Calculated properties

Calculations on a surface Hf atom (bonded to 6 O, and to Cl of the adsorbate; 1.8 Å below the adsorbate-free surface's top heavy atom; one of 2 alike) beside the adsorbed product of the step O-H* + ZrCl4 → O-ZrCl3* + HCl on hydroxylated monoclinic HfO2(-111), with 2.3 terminal OH and 2.3 bridging OH per nm² (coverage 0.76 per nm²) with r²SCAN ΔSCF on r²SCAN+rVV10 geometries (remark: its lab check passed, but had no case like this; the product may have lower forms; less sure for a transition metal in a compound) yield a hafnium 4f7/2 core-electron binding energy shift (ΔCEBE) from the same level in the substrate of 0.14 eV, an initial-state component of the Hf 4f7/2 binding energy shift with respect to the substrate line of 0.12 eV and a core-hole screening contribution to the Hf 4f7/2 BE shift relative to the substrate signal of 0.02 eV.

With PBEsol ΔSCF on r²SCAN+rVV10 geometries, we obtain for a Hf atom (in C6H17HfN2Se; bonded to 2 N and Se, and to 2 O of the surface) of the adsorbed product of the step O-Hf(NEtMe)3* + H2Se → O-Hf(NEtMe)2(SeH)* + HNEtMe (earlier: Hf(NEtMe)4 binds at O-H and loses NEtMe as HNEtMe) on (101)-oriented α-cristobalite SiO2 with a single-silanol surface concentration of 4.9 × 10¹⁴ cm⁻² (coverage 0.61 per nm²) (remark: not checked against measurements; the product may have lower forms; less sure for a transition metal in a compound) a Hf 4f7/2 binding energy minus that of Hf coordinated to 4 N in gas-phase TEMAHf of 0.85 eV.